DFT results

At the r2SCAN+rVV10 level, the etch step (*O)2SiF2 + CF4(g) → (*O)SiF3 + *OCF3 (CF4 breaking the Si-O back bond; once the site has reacted with 1 HF) on α-cristobalite SiO2(101) with 4.9 F per nm² (1.63 nm² cell) shows a zero-point correction to the activation barrier (from the adsorbed state) of -0.02 eV, a zero-point correction to the transition-state energy (relative to the separated reactants) of 0.00 eV, a zero-point correction to the adsorption energy before reaction of 0.02 eV and a zero-point correction to the reaction energy (from the separated reactants to the product) of 0.04 eV.
According to CCSD(T)//ωB97X-D3(BJ), the reaction NbBr4(g) + e⁻ → NbBr3⁺(g) + Br⁻(g) + e⁻ (remark: not checked against measurements) has a thermochemical threshold energy at 0 K of 7.93 eV.
At the DLPNO-CCSD(T)/CBS//B3LYP-D4 plus ωB97M-V/SMD solvation level, Si–Si bond scission in Si(OH)3-SiH3 (Si cluster model) by aqueous F⁻ in the presence of NH4⁺ (3 extra explicit H2O, [preassociated etchant] = 1 M, associative mechanism) (remark: this method missed its lab check) shows a Gibbs energy of the reactant complex relative to the separated reactants (25 °C) of 17.7 kJ/mol, a Gibbs energy of the first transition state relative to the separated reactants (Si-F forms, 25 °C) of 50.0 kJ/mol, a Gibbs energy of the first intermediate relative to the separated reactants (adduct, 25 °C) of 30.4 kJ/mol, a Gibbs energy of the second transition state relative to the separated reactants (Si-Si breaks, 25 °C) of 59.9 kJ/mol, a Gibbs energy of the second intermediate relative to the separated reactants (with the bond broken and a new group on the center, 25 °C) of 32.7 kJ/mol and a Gibbs energy of the third transition state relative to the separated reactants (H transfer, 25 °C) of 34.6 kJ/mol.
At the transition-state theory on r2SCAN+rVV10 level, the reaction RuCp2 → C10H9Ru* + H* (by C-H scission, on the surface's metal atoms; RuCp2 = bis(cyclopentadienyl)ruthenium) at a full inhibitor layer of 3-hexyne (bound by hexyne → C6H9* + ½ H2; 2.8 per nm²), less one molecule per cell, on clean TiN (100) facet (A = 1.78 nm², P = 10 Pa) (remark: not checked against measurements; assumes that the H is carried off; with estimated vibrations) shows a log10 of the net rate per site in s⁻¹, ignoring competing reactions (150 °C) of -8.0, a log10 of the net rate per site in s⁻¹, ignoring competing reactions (250 °C) of -6.4 and a log10 of the net rate per site in s⁻¹, ignoring competing reactions (350 °C) of -5.3.
At the r2SCAN+rVV10 on rescaled rev-vdW-DF2 geometries level, Si in place of one Mo atom 4.6 Å below the Si-terminated hexagonal MoSi2(10-11) surface (remark: the same calculation in rev-vdW-DF2 missed its lab check on pure metals) shows a substitution energy (Si taken from solid Si, Mo returned to solid Mo) of 4.57 eV.
At the rev-vdW-DF2//r2SCAN+rVV10 level, the reaction Ru(C6H6)(chd) → Ru(chd)* + C6H6* (Ru(C6H6)(chd) = (benzene)(1,3-cyclohexadiene)ruthenium) at a full inhibitor layer of butanethiol (bound by BuSH → C4H9S* + ½ H2; 5.7 per nm²), less one molecule per cell, on Ru (0001), bare (surface cell area 1.57 nm²) (remark: not checked against measurements; a structure isn't fully relaxed; from a constrained structure, not a true saddle; the true top may be higher) shows a transition-state energy (relative to the separated reactants) of 1.67 eV, an activation barrier (from the adsorbed state) of 2.21 eV and a shift of the transition-state energy by the inhibitor (inhibited less uninhibited surface, each at its best site) of 4.22 eV.
At the LAK + defect scattering theory level, a gallium substitutional on silicon in cubic CoSi (space group P2_13) (remark: not checked against measurements; only the initial slope, as a whole at.% may add far less) shows a residual resistivity in the dilute limit of 97.8 μΩ cm per at.%.
At the scalar-relativistic PBE0 level, an isolated system of one neutral arsenic atom and one neutral technetium atom (lowest-energy state found, zero impact parameter, as a function of c.m. collision energy) (remark: not checked against measurements) shows a distance of closest approach (at 1 eV) of 1.774 Å, a distance of closest approach (at 3 eV) of 1.702 Å, a distance of closest approach (at 10 eV) of 1.556 Å, a distance of closest approach (at 30 eV) of 1.361 Å, a distance of closest approach (at 100 eV) of 1.106 Å and a distance of closest approach (at 300 eV) of 0.861 Å.
According to scalar-relativistic r2SCAN, an isolated system of one neutral palladium atom and one neutral indium atom (energetically lowest electronic state obtained) has a highest occupied orbital energy (0.8 Å apart) of -4.25 eV, a highest occupied orbital energy (0.9 Å apart) of -6.18 eV, a highest occupied orbital energy (1 Å apart) of -6.13 eV, a highest occupied orbital energy (1.1 Å apart) of -5.79 eV, a highest occupied orbital energy (1.2 Å apart) of -5.08 eV and a highest occupied orbital energy (1.3 Å apart) of -3.77 eV.
At the LAK on r2SCAN geometries level, a Ga atom (bonded to 5 O at 1.88 to 2.22 Å) in amorphous In-Ga mixed oxide with a molar In-to-Ga ratio of 2:1 (melt-quench model no. 1, without defects) (remark: such values missed their lab check; a learned potential made the glass) shows a quadrupole coupling C_Q of ⁷¹Ga of -22.6 MHz.
According to ωB97M-V//ωB97X-D3(BJ), gaseous InMe(CH2SiMe3) (name: methyl(trimethylsilylmethyl)indium) (remark: not checked against measurements) has an adiabatic electron affinity of 1.46 eV.
According to r2SCAN, a Zn atom (bonded to 4 O; 2.74 Å from the defect) at interstitial H (charge +1; as a hydroxyl; nearest metals Zn at 2.4 Å, Zn at 2.4 Å, Zn at 2.6 Å, Zn at 2.7 Å and Zn at 2.7 Å) in amorphous In-Zn mixed oxide with a molar In-to-Zn ratio of 1:5 (remark: not checked against measurements; a learned potential made the glass; without the cell's charged background, about 0.2 eV higher per unit of positive charge; with the core hole its sign may differ) has an initial-state Zn 1s binding-energy shift (relative to its element's mean in the defect-free film) of 0.00 eV and an initial-state Zn 1s binding-energy shift (relative to the same atom without the defect) of 0.18 eV.
According to r2SCAN+rVV10, an unsupported (011) nanosheet comprising 8 cationic layers of orthorhombic Pca21-Hf0.5Zr0.5O2 (polar c axis, layer-by-layer Hf/Zr ordering, 1 adsorbed H2O per face per 37 Å² surface unit cell) (remark: not checked against measurements; includes the effect of the field from its faces' net charge; it may have no barrier to the lower form; only metastable) has an excess energy per surface area (mean of both faces, relative to the crystal and free H2O at 0 K) of 1.156 J/m², an energy relative to the bulk monoclinic (P21/c) phase and free H2O at 0 K of 376.8 meV per cation and an energy above the lowest structure found for this film of 10 meV per cation.
According to optB88-vdW//rev-vdW-DF2, H loss from SiH3N(C(CH3)(NCH3))(CH3)* to give SiH2N(C(CH3)(NCH3))(CH3)* + H* on the Ni-terminated (100) facet of δ-Ni2Si (axis order b < a < c) (remark: not checked against measurements) has a reaction energy (each species adsorbed separately) of -0.18 eV.
According to r2SCAN, an O atom (bonded to 2 Ga and 1 Zn; 2.99 Å from the defect) at interstitial H (charge -1; as a hydroxyl; nearest metals Ga at 2.4 Å, Zn at 2.5 Å, Ga at 2.5 Å, Zn at 2.7 Å and Zn at 2.8 Å) in InGaZnO4 (amorphous, quench rate = 3 K/ps) (remark: not checked against measurements; a learned potential made the glass; it may ionize in a larger cell; metals trap two of the electrons, and in HSE06 such forms are almost never as stable as charge +1; includes a lasting rearrangement of the glass; without the cell's charged background, about 0.2 eV higher per unit of positive charge; with the core hole its sign may differ) has an initial-state O 1s binding-energy shift (relative to its element's mean in the defect-free film) of -0.04 eV and an initial-state O 1s binding-energy shift (relative to the same atom without the defect) of -0.08 eV.
According to r2SCAN, a Zn atom (neighbours O at 1.88, 1.90 and 2.05 Å; nearest metal In at 2.90 Å; 1.92 Å from the defect) at an O vacancy holding one H (charge 0; as H on metal; the missing O was bonded to 2 In, 1 Ga and 1 Zn; nearest metals Zn at 1.9 Å, In at 1.9 Å, Zn at 2.7 Å, In at 2.7 Å and In at 3.5 Å) in amorphous multicomponent oxide with In, Ga and Zn cations in a mole ratio of 4:1:1 (remark: a learned potential made the glass; it may ionize in a larger cell; this form is never the stable one in HSE06) has a net s spin on the atom (in its PAW sphere) of 0.046 electrons, a net p spin on the atom (in its PAW sphere) of 0.050 electrons and a net d spin on the atom (in its PAW sphere) of 0.008 electrons.
At the r2SCAN+rVV10 level, an F atom (bonded to 2 Al of the surface) of reacted ClF3 (split into Cl (on Al and Ni) and 3 × F (on Al)) on clean (110)-oriented NiAl surface (surface coverage 1.08 nm⁻²) (remark: other products may be lower) shows a shortest bond length F-Al (to the surface) of 1.84 Å, a longest bond length F-Al (to the surface) of 1.85 Å and a height above the adsorbate-free surface's top heavy atom of 1.8 Å.
According to r2SCAN+rVV10, one triplet O2 molecule in a-SiOCN (11 at.% H, Si40O40N18C10H14 supercell) (at one cell's bottleneck, in a ring of 11 Si, 1 C, 3 N and 7 O atoms, centred 2.2 Å from the nearest atom of the undisturbed glass, closest contact O to H 2.36 Å) (remark: not checked against measurements; the glass is a bond-switching model; the search can miss sites where the gas takes an electron or reacts) has a barrier to permeation (highest point of the easiest path through the glass, relative to the free gas) of -0.01 eV, a barrier to diffusion (highest point of the easiest path through the glass, relative to the lowest site) of 0.30 eV and a zero-point correction to the barrier to permeation of 0.03 eV.
According to ωB97X-D3(BJ), gaseous OsCl3⁺ (triplet, cation of: osmium trichloride) has a Hirshfeld charge on the Os atom of 0.49 e, a Hirshfeld charge on each Cl atom of 0.17 e, a Hirshfeld spin population on the Os atom of 1.50 and a Hirshfeld spin population on each Cl atom of 0.17.
At the r2SCAN level, a Zn atom (bonded to 5 O; 3.96 Å from the defect) at interstitial H (charge -1; as H on metal; nearest metals Ga at 1.8 Å, In at 2.0 Å, In at 2.7 Å, In at 3.0 Å and Ga at 3.0 Å) in amorphous multicomponent oxide with In, Ga and Zn cations in a mole ratio of 2:2:1 (remark: not checked against measurements; a learned potential made the glass; usually not the lowest form at this charge; without the cell's charged background, about 0.2 eV higher per unit of positive charge; with the core hole its sign may differ) shows an initial-state Zn 1s binding-energy shift (relative to its element's mean in the defect-free film) of -0.14 eV and an initial-state Zn 1s binding-energy shift (relative to the same atom without the defect) of -0.07 eV.
According to r2SCAN, hexagonal MoIr3 (space group P6_3/mmc) (relaxed using the r2SCAN functional) has a ballistic conductance per area (across the (0001) plane) of 0.775 ×10¹⁵ S/m², a ballistic conductance per area (across the (10-10) plane) of 0.763 ×10¹⁵ S/m², a ballistic conductance per area (across the (11-20) plane) of 0.758 ×10¹⁵ S/m² and a ballistic conductance per area (across the (10-11) plane) of 0.858 ×10¹⁵ S/m².
According to PBEsol (partly with r2SCAN force constants) + T-matrix and Boltzmann transport, the nitrogen interstitial in cubic C (space group Fd-3m) (q = -1, n_def = 1 × 10²⁰ cm⁻³, no scattering by free carriers) (remark: the same calculation in r2SCAN missed its lab check on dopants that give free carriers; from a small supercell, whose images affect the defect strongly) has a lattice thermal conductivity at 200 K of 1950 W/(m K), a lattice thermal conductivity at 400 K of 657 W/(m K) and a lattice thermal conductivity at 600 K of 500 W/(m K).
At the DD-RSH-CAM level, a ruthenium substitutional on aluminum in AlAs (remark: a charge may not be stable) shows a lowest stable charge of -2 e.
According to B2GP-PLYP-D3(BJ)//ωB97X-D3(BJ), the gas-phase dissociative ionization e⁻ + GaHMeCl → GaHCl⁺ + CH3 + 2 e⁻ (remark: not checked against measurements) has a thermochemical threshold energy at 0 K of 10.66 eV.